Simulation summary

[rVV10] ReW3Se4Te4 (P3m1, no. 156): electronic density of states near the Fermi level (within about 0.4 eV) = 0.302 states/eV per atom, degree of spin polarisation around E_F = 14.32 %